DFT results

* amorphous SiO2 with 2.1 OSiMe3 and 2.1 OH per nm², surface Si atom (bonded to O and 3 C; 1.4 Å below the surface's top heavy atom; one of 3 alike): PBEsol ΔSCF on r2SCAN+rVV10 geometries (remark: its lab check passed, but had no case like this; one small patch, and a learned potential made the glass; the surface is metastable, as it has a lower form) Si 2p3/2 XPS binding energy on the vacuum scale with single-line experimental calibration 105.82 eV, binding energy offset of the silicon 2p3/2 photoemission peak from the substrate's own peak -2.30 eV
* Si(100)-(2×1) with every dimer capped by one OH and one H, the OH groups aligned on one side of the row, Si atom (in SiH3; bonded to 3 H, and to Si of the surface) of reacted Si2H6 (split into SiH3 (on Si) and H4OSi (with OH from the slab, with no bond to the surface)), at a coverage of 0.85/nm²: HSE06 ΔSCF on r2SCAN+rVV10 geometries (remark: its lab check passed, but had no case like this; other products may be lower) binding energy Eb of the silicon 2p3/2 level with respect to the vacuum level of the surface without adsorbates (calibrated to one measured line) 104.65 eV, binding energy offset of the silicon 2p3/2 photoemission peak from the substrate's own peak 0.97 eV